Simulation summary

With r²SCAN, we obtain for the recoil ejection of HfF2 from the surface of (-111) surface of monoclinic HfO2, hydroxylated with 2.3 terminal and 2.3 bridging OH groups per nm², after exchange of OH for F at 3.1 per nm² (outward-normal kick to the whole HfF2 group incl. shared ligands, 5 Hf-O and 1 F-Hf bonds to the surface, Hf 1.85 Å below the highest atom, 1.31 nm² cell, 0 K) (remark: not checked against measurements) a frozen-fragment dissociation energy for loss of neutral HfF2 of 17.84 eV.
Calculations on O interstitial near the HfO2–Si(001) interface (7.1 Å into the amorphous HfO2 from interface 2, the lower (001) face of Si against HfO2, bonded to 2 Hf + 1 O at charge 0, bonded to 3 Hf at charge -2, Fermi level at the VBM of Si, against O2 molecules) with r²SCAN (remark: one site in one model; includes a wider rearrangement of the stack; not converged with the cell's size; its depth differs with its charge; not checked against measurements) yield an E_form(q = -2) of -1.85 eV.
Calculations on the etch step (*Si)(*SiH)2Si(NH2) + HCl(g) → (*Si)(*SiH)SiCl(NH2) + *SiH2 (HCl breaking the Si-Si chain bond) on H-Si(110) surface with each top Si atom singly terminated (lateral cell size: 1.25 nm²) with rev-vdW-DF2//r2SCAN+rVV10 (remark: not checked against measurements) yield an E_ads of the reactant (negative if bound) of -0.42 eV, a product energy relative to the separated reactants of 0.77 eV and a reaction energy at the most favourable site found (product relative to separated reactants) of 0.50 eV.
Calculations on an O atom (bonded to N, and to Co of the surface) of intact adsorbed N2O on clean Co(0001) surface (surface coverage 1.19 nm⁻²) with r2SCAN ΔSCF on r2SCAN+rVV10 geometries (remark: not checked against measurements; at best metastable, as a reacted form is lower) yield an O 1s BE shift (after adding the work function of the surface without adsorbates, reference: O attached to N in N2O vapor) of -6.69 eV, an O 1s BE shift, initial-state part (adsorbate-free surface WF added, reference: O bonded to N in gas-phase N2O) of -1.49 eV and an O 1s BE shift due to final-state effects, referenced to O bound to N in N2O vapor (WF of the adsorbate-free surface added to the BE) of -5.20 eV.
With HSE06 on r2SCAN geometries, we obtain for an O atom (bonded to 3 In; 3.35 Å from the defect) at interstitial H (charge +1; as a hydroxyl; nearest metals Zn at 2.4 Å, Zn at 2.5 Å, Zn at 2.5 Å, In at 2.6 Å and In at 2.7 Å) in amorphous phase of In-Ga-Zn-O with 5:1:3 cation stoichiometry (remark: such values missed their lab check; a learned potential made the glass; the structure isn't a minimum in HSE06; includes a lasting rearrangement of the glass) a ¹⁷O quadrupole coupling C_Q (eQV_zz/h) of 5.98 MHz.
Calculations on the reaction AlH(CH3)2* → Al(CH3)2* + H* on Al-terminated Al3Ti(110) precovered with 17.9 Ti per nm² (1.4 nm² cell) with rev-vdW-DF2 (remark: this method missed its lab check on clean surfaces' barriers; the surface itself rearranges; the program warned about an electronic state; no saddle, as the path falls straight to the products; a reactant or product has no intact minimum) yield a highest energy on the proposed pathway, relative to the vapor-phase reactant of -3.94 eV.
Calculations on gaseous COBr2 (name: carbonyl bromide) with binary-encounter-Bethe (BEB) theory on G0W0 levels//ωB97X-D3(BJ) (remark: not checked against measurements) yield an electron-impact ionisation rate coefficient for Maxwellian electrons at kT = 2 eV of 2.3e-16 m³/s, an electron-impact ionisation rate coefficient for Maxwellian electrons at kT = 3 eV of 2.1e-15 m³/s, an electron-impact ionisation rate coefficient for Maxwellian electrons at kT = 5 eV of 1.5e-14 m³/s and an electron-impact ionisation rate coefficient for Maxwellian electrons at kT = 10 eV of 7.7e-14 m³/s.
Calculations on substitutional Pd at a lattice site 3.9 Å below the stepped Ru(10-15) surface with r2SCAN+rVV10 on rescaled rev-vdW-DF2 geometries (remark: the same calculation in rev-vdW-DF2 missed its lab check on pure metals) yield an energy to replace one ruthenium atom with palladium using the elemental solids as reservoirs of 0.52 eV.
With r²SCAN, we obtain for a solute Ta atom at the [1-10] symmetric tilt CSL boundary Σ27(115) in fcc Cu (solute swapped for a Cu atom 0.3 Å from the plane of the boundary, one per 1.00 nm² of boundary area) (remark: this method missed its lab check) a solute binding energy relative to a substitutional site in bulk Cu, negative if bound of -0.02 eV.
With RPBE//rev-vdW-DF2, we obtain for Ni(tmeda)Cl2 adsorbed on Ni/Si-terminated NiSi(111) precovered with 5.2 Cl per nm² (1.54 nm² cell, tmeda: tetramethylethylenediamine) (remark: the same calculation in rev-vdW-DF2 missed its lab check on clean surfaces; the layer rearranges into a higher form than its reference, and a lower one may exist; it may split as it lands; the search may have missed a lower arrangement of the layer; may be bound too weakly, as this method favours another spin; it binds differently on the clean surface) a coverage-induced change in adsorption energy from the clean surface (positive if weaker) of 1.40 eV.
With ωB97M-V/SMD//B3LYP-D4, we obtain for H3PO4 attack on cluster-modeled low-k organosilicate (Si(CH3)(OH)2-OSiH3) in water with Si-O bond rupture (extra explicit waters: 4, etchant: 1 M, mechanism: associative) (remark: this method missed its lab check) a Gibbs free energy of activation ΔG‡ at 25 °C for the greatest climb from the reactants or any previously reached minimum of 82.2 kJ mol⁻¹, a log10 k (Eyring, per bond, k in s⁻¹, 25 °C, 1 M etchant) of -1.6 and an Eyring log(k2/M⁻¹ s⁻¹) per bond at 25 °C and infinite dilution of -1.6.
With transition-state theory on r2SCAN+rVV10, we obtain for the reaction Al-N-H* + Ti(NMe2)4 → Al-N-Ti(NMe2)3* + HNMe2 (next cycle's ligand exchange; following N-H* + AlMe3 → N-AlMe2* + CH4 and then N-AlMe2* + NH3 → N-AlMe(NH2)* + CH4 and then N-AlMe(NH2)* + NH3 → N-Al(NH2)2* + CH4; the grafted Al is bonded to one N and two NH2 of the surface) on NH2/NH-terminated β-Si3N4(0001) (6.0 and 6.0 nm⁻², respectively) (computational cell spanning 1.50 nm^2) (remark: this method missed its lab check on barriers) a lg(k/s⁻¹) for passage over the barrier from the adsorbed state at 100 °C of 4.5, a lg(k/s⁻¹) for passage over the barrier from the adsorbed state at 200 °C of 6.1, a lg(k/s⁻¹) for passage over the barrier from the adsorbed state at 300 °C of 7.1 and a lg(k/s⁻¹) for passage over the barrier from the adsorbed state at 400 °C of 7.8.
With RPBE//rev-vdW-DF2, we obtain for CH3C(CH)CH adsorbed on Al/Cu-terminated θ-CuAl2(101) (remark: the same calculation in rev-vdW-DF2 missed its lab check; the surface itself rearranges) a formation energy (reference species: CH4(g), H2(g)) of 5.18 eV.
With HISS, we obtain for H_i near the SiO2/Si0.75Ge0.25(110) interface, Si0.75Ge0.25 strained to Si (distance to interface 1 = 4.3 Å, in a-SiO2, CN(Si) = 1 at q = +1, CN(Si) = 1 at q = -1) (remark: one site in one model; its rebonding leaves an atom further out short of a bond; the same calculation in HSE06 missed its lab check) a thermodynamic charge transition level ε(+1/-1) referenced to the Si0.75Ge0.25 valence band maximum of 0.60 eV.
Calculations on an O atom (bonded to 2 In and 2 Zn; 3.91 Å from the defect) at an O vacancy holding two H (charge +2; as one H on metal and a hydroxyl; the missing O was bonded to 4 In; nearest metals In at 2.1 Å, In at 2.3 Å, In at 2.3 Å, In at 2.7 Å and Zn at 3.7 Å) in amorphous In-Zn oxide (In:Zn = 2:1) with LAK on r2SCAN geometries (remark: such values missed their lab check; a learned potential made the glass) yield a ¹⁷O quadrupole coupling C_Q (eQV_zz/h) of 2.19 MHz.
With HISS + one-dimensional multiphonon theory with HSE06 coupling, we obtain for Au replacing Cd in cadmium telluride (net magnetization 1 μB (q = 0), 0 μB (q = -1)) (remark: from an extrapolated curve; such values missed their lab check badly, and real capture can be far faster) a hole capture cross-section σp at 300 K via direct multiphonon emission, defect charge q = -1 before capture of 1.1e-14 cm².
Calculations on the product complex of the gas-phase ligand exchange SiH2I2 + Al(N(CH3)2)3 → SiH2IN(CH3)2 + Al(N(CH3)2)2I (singlet) with ωB97X-D3(BJ) yield a ΔS(298 K, 1 bar) relative to separated reactants of -200.3 J/(mol K), a length of the extra silicon-nitrogen bond connecting the two reaction partners of 2.05 angstrom, a MBO of the extra Si–N bond between the two reactants of 0.54 and a total Hirshfeld charge of the reactant 1 fragment of -0.28 e.
With ωB97M-V//ωB97X-D3(BJ), we obtain for gaseous RuCl3I (remark: a ground state's spin is unsure) a ground-state spin degeneracy 2S+1 of 1.
With ωB97M-V//ωB97X-D3(BJ), we obtain for the reactant complex of the gas-phase abstraction Sc(acac)3 + OH → Sc(CH3C(O)CHC(CH2)O)(acac)2 + H2O (doublet; acac: acetylacetonate) (remark: not checked against measurements) a ΔH(298 K) relative to separated reactants of -38.6 kJ mol⁻¹.
Calculations on the recoil ejection of NH from the surface of amorphous Si2N2O surface with 1.7 nm⁻² NH2, 3.4 nm⁻² OH and 3.4 nm⁻² NH (recoil: 10.66 eV to whole NH, direction: outward normal, N-Si bonds to surface: 2, depth of group's N below highest atom: 1.94 Å, cell: 1.18 nm², temperature: 0 K, one trajectory) with r2SCAN molecular dynamics (remark: a learned potential made the glass) yield a rise in potential energy 73.3 fs into the simulation of 7.50 eV and a rise in potential energy 87.17 fs into the simulation of 6.94 eV.
With r2SCAN+rVV10, we obtain for HfSSe on SnS2 with the Se plane at the interface (Se-Hf-S upward), sliding from AbC AcB to AbC BaC stacking (stacking sequence read from the bottom up, capital letters denote anions, lattice-matched by strain) (remark: not checked against measurements) an interlayer adhesion energy in AbC BaC stacking of 16.36 meV/Å^2, an Eb for sliding out of AbC BaC stacking of 18.05 meV per unit cell, a sliding barrier per area out of AbC BaC stacking of 1.546 meV/Å^2, an Eb for sliding out of AbC AcB stacking of 10.51 meV per unit cell and a theoretical interlayer shear strength, sliding out of AbC BaC stacking of 349 MPa.
With ωB97X-D3(BJ), we obtain for the gas-phase abstraction Ti(N(CH3)2)2Cl2 + CH3 → Ti(N(CH3)2)2Cl + CH3Cl a ΔS‡(298 K, 1 bar) relative to separated reactants on the doublet surface of -139.1 J/(mol K) and a ZPE(TS) − ΣZPE(isolated reactants) for the doublet path of 10.7 kJ mol⁻¹.
With r2SCAN on r2SCAN+rVV10 geometries, we obtain for an O atom (bonded to N, and to Zr of the surface) of intact adsorbed N2O on clean monoclinic ZrO2(-111) slab (surface coverage 0.75 nm⁻²) a ground-state q_Bader(O) of -0.43 e.
Calculations on Ag replacing Ga in β-gallium(III) oxide (charge 0, spin 1, on the Ga site with 6 O at a mean 2.00 Å, about Cs symmetry, nucleus: Ga with 6 O at 1.93 to 2.06 Å, 3.08 Å from the atom with the most spin, mean of 2 alike) with HSE (remark: the isotropic part lacks core polarization) yield a gallium-69 hyperfine parameter along the principal axis of weakest coupling of -19.5 MHz, an intermediate-magnitude principal value of the ⁶⁹Ga hyperfine tensor of -20.1 MHz and a largest-magnitude principal value of the ⁶⁹Ga hyperfine tensor of -20.7 MHz.